DFT results

[MACE-MPA-0 (machine-learned potential)] Ag2AuTlTiO4 (P-42m): enthalpy of formation = -0.97 eV per atom
[HSE06] Na4RaP2 (R-3m), -3% uniaxial strain along [1-100]: calculated Eg = 1.31 eV